Calculated properties

According to SOGGA, Br_{Te} in Y5Ni2Te (space group Fmmm) (1 out of 4) has a ΔE_sub of 0.86 eV.
At the PET-OMat-S (machine-learned potential) level, I substituting for Se in Rh2AgSe4 (space group I41/amd) (1 in 16) shows a ΔE_sub of 0.14 eV.
At the LDA level, Pd_{Ni} (next to 8 Al, 4 Ir, 1 Ni and 1 Pt) in IrPtNi2Al4 (space group Cm) (1 out of 8) (remark: doubtful: it includes the strain energy of another functional's geometry) shows a ΔE_sub of -0.39 eV.
At the r2SCAN+rVV10 level, Ca_{Ti} in karrooite (magnesium dititanate) (1 out of 12) (remark: doubtful: it includes the strain energy of another functional's geometry) shows a ΔE_sub of 6.64 eV.
According to HSE06, Al_{Sn} (site 1 of 3) in LaPtSn2 (space group P21/m) (1 out of 16) has a ΔE_sub of -0.30 eV.
According to r²SCAN, Bi_{Sb} in Cs2SnSb2 (space group C2/c) (1 out of 12) has a ΔE_sub of 0.22 eV.
At the PBEsol level, Fe_{Co} (site 1 of 8) in NbVCo2Ge2 (space group Pm) (1 out of 16) (remark: doubtful) shows a ΔE_sub of 0.89 eV.
At the MACE-MPA-0 (machine-learned potential) level, Zn_{Cd} in ordered Mg0.5Cd0.5Se (space group Pmc21) (1 out of 8) shows a ΔE_sub of -0.09 eV.
At the r²SCAN level, Zn_{Ga} in H3GaNF3 (space group C2) (1 out of 6) shows a ΔE_sub of 3.72 eV.
At the PBEsol level, P_{Te} in WC-type zirconium monotelluride (1 out of 18) shows a ΔE_sub of -0.45 eV.
According to PET-OMAD-S (machine-learned potential), Cu_{Ru} in Ru2GaB (space group C2/c) (1 out of 12) has a ΔE_sub of 1.04 eV.
At the PBEsol level, Cd_{Ag} (10-fold site) in LaAg9Zn3 (space group P-1) (1 out of 18) shows a ΔE_sub of -0.02 eV.
According to r²SCAN, Ga_{Sn} in CrRu2Sn (space group R-3m) (1 out of 8) has a ΔE_sub of -0.34 eV.
According to r2SCAN+D3(BJ), Ge substituting for Cd in MgCdZn2O4 (space group I-4) (1 in 5) (remark: doubtful) has a ΔE_sub of 0.94 eV.
According to r²SCAN, Ga_{Ge} in kesterite-type Ag2ZnGeSe4 (1 out of 5) has a ΔE_sub of -0.46 eV.
At the BEEF-vdW level, Li_{Si} in orthorhombic silicon diselenide (1 out of 12) shows a ΔE_sub of 2.05 eV.